Computed values

| formula | symmetry | method | result |
|---|---|---|---|
| rhombohedral LaGaO3 | R-3c | G₀W₀@r2SCAN (with r2SCAN's spin-orbit coupling added) | calculated E$_g$^dir (G0W0+SOC) 6.04 eV; calculated energy difference between the lowest direct and fundamental quasiparticle gaps (G₀W₀ including spin–orbit coupling) 0.10 eV |
| BeSnAsP | Cc | r2SCAN+rVV10 | cell volume per atom 20.8 Å^3/atom |
| cesium hexafluorohafnate | P$\bar{3}$m1, trigonal | r2SCAN0 | calculated electronic band gap 10.88 eV |
| Mg2Zr | C2/m | r2SCAN | electrical resistivity of a square nanowire 8 nm wide at 300 K (r2SCAN, with any SOC correction) 49.8 micro-ohm cm; r2SCAN Drude scattering time τ of electrons at 300 K, including any SOC correction 11.7 fs; Ziman resistivity ρ$_e$-ph at T = 77 K (r²SCAN plus SOC correction, if any) 5.92 micro-ohm cm; Drude plasma frequency from r2SCAN, SOC-corrected where applicable 3.38 eV; temperature coefficient of the phonon-limited resistivity at 300 K 0.361 % per K; ratio of worst-direction to best-direction resistivity in r2SCAN, after any SOC correction 1.21 |